Simulation summary

amorphous form of InGaZnO₄, Zn atom (neighbours O at 1.91, 2.03, 2.03 and 2.10 Å; H at 1.78 Å; nearest metal Zn at 2.93 Å; 1.78 Å from the defect) at interstitial H (charge 0; as H on metal; nearest metals Zn at 1.8 Å, Zn at 2.7 Å, Ga at 3.0 Å, Ga at 3.3 Å and Ga at 3.3 Å) | DFT-r2SCAN (remark: a learned potential made the glass; this form is never the stable one in HSE06) | spin-up minus spin-down s-electron count in the atomic PAW sphere -0.007 electrons | p-orbital spin population in the atom's PAW sphere 0.011 electrons | on-site d spin population (PAW sphere) 0.068 electrons